| Compound | System | Theory | Remark | E_seg relative to a substitutional site in bulk Rh (negative if bound) [eV] |
|---|---|---|---|---|
| fcc Rh Σ9 (221)[1-10] symmetrical tilt grain boundary with Al impurity | solute swapped for a Rh atom 2.4 Å from the plane of the boundary, one per 0.87 nm² of boundary area | r2SCAN | this method missed its lab check | 0.08 |